- non-crystalline In–Ga–Zn oxide with [In]:[Ga]:[Zn] = 1:4:1, Ga atom (bonded to 5 O; 3.12 Å from the defect) at interstitial H (charge -1; as a hydroxyl; nearest metals Zn at 2.4 Å, Ga at 2.5 Å, Zn at 2.6 Å, Ga at 2.6 Å and In at 3.1 Å): r2SCAN (remark: not checked against measurements; a learned potential made the glass; metals trap two of the electrons, and in HSE06 such forms are almost never as stable as charge +1; includes a lasting rearrangement of the glass; without the cell's charged background, about 0.2 eV higher per unit of positive charge; with the core hole its sign may differ) ΔE_B(Ga 1s, initial state) with respect to the pristine-film Ga average -0.31 eV, initial-state Ga 1s core-level shift (CLS) from the same atom's binding energy in the pristine structure 0.15 eV
- F-terminated Si(100)-(2×1) (one F per dimer atom), one impact of a neutral 25 eV F atom, impinging along the normal, aimed 0.1 Å from the highest Si, with the line 0.59 Å from an F atom 1.5 Å over the top and 0.10 Å from an Si atom in the top level, surface at 0 K: PBEsol on r2SCAN geometries (remark: not checked against measurements; one trajectory, not a mean) lasting energy change of the relaxed slab holding the F and whatever left it, at rest, relative to the untouched slab and the free projectile -4.03 eV